{"formula": "monoclinic TlAg(SO4)2", "sg": "C2/m", "xc": "r²SCAN", "quadrupole coupling size (S) [MHz]": 4.72, "highest NQR line (S) [MHz]": 2.36}
{"formula": "NiPd2Pt", "sg": "P4/mmm", "xc": "r²SCAN", "quadrupole coupling size (Pd) [MHz]": 20.9, "highest NQR line (Pd) [MHz]": 6.04}
{"formula": "tetragonal LaZrTiIr2", "sg": "I-4m2", "xc": "r²SCAN", "quadrupole coupling size (Zr) [MHz]": 42.4, "highest NQR line (Zr) [MHz]": 12.7, "field gradient Vzz (Ti) [×10²¹ V/m²]": 3.57, "field gradient's asymmetry (Ti)": 0.00, "quadrupole coupling size (Ti) [MHz]": 21.3, "highest NQR line (Ti) [MHz]": 4.57}
{"formula": "orthorhombic CaMg2Au", "sg": "Cmcm", "xc": "r²SCAN", "quadrupole coupling size (Mg) [MHz]": 4.52, "highest NQR line (Mg) [MHz]": 1.21}
{"formula": "orthorhombic CaCoSi3", "sg": "Cmmm", "xc": "r²SCAN", "quadrupole coupling size (Co) [MHz]": 42.3, "highest NQR line (Co) [MHz]": 9.06}
{"formula": "orthorhombic SrPdSb2", "sg": "Cmcm", "xc": "r2SCAN+rVV10", "quadrupole coupling size (Pd) [MHz]": 46.8, "highest NQR line (Pd) [MHz]": 13.9}
{"formula": "orthorhombic BaDy2MnO5", "sg": "Pnma", "xc": "r2SCAN+U", "quadrupole coupling size (Mn) [MHz]": 43.2, "highest NQR line (Mn) [MHz]": 12.9}
{"formula": "orthorhombic BaSrAuGe2Si", "sg": "Fmmm", "xc": "r²SCAN", "quadrupole coupling size (Sr) [MHz]": 11.6, "highest NQR line (Sr) [MHz]": 1.86, "field gradient Vzz (Ge) [×10²¹ V/m²]": 6.77, "field gradient's asymmetry (Ge)": 0.74, "quadrupole coupling size (Ge) [MHz]": 32.1, "highest NQR line (Ge) [MHz]": 5.10}